Calculated properties

A substitutional lithium impurity at the magnesium site (Li_Mg) in MgSrSbF (P4/nmm) was studied in HSE06, where its acceptor ionization energy (-/0) equals 0.03 eV and its E_CBM - E(-/0) equals 1.65 eV.
Within HSE06, a substitutional nitrogen impurity at the selenium site (N_Se) in antifluorite Na2Se is found to have an E(+/2+) - E_VBM of 0.47 eV, an E_CBM - E(+/2+) of 2.58 eV, an E(0/+) - E_VBM of 1.09 eV, a donor ionization energy (0/+) of 1.95 eV, an acceptor ionization energy (-/0) of 2.46 eV and an E_CBM - E(-/0) of 0.59 eV.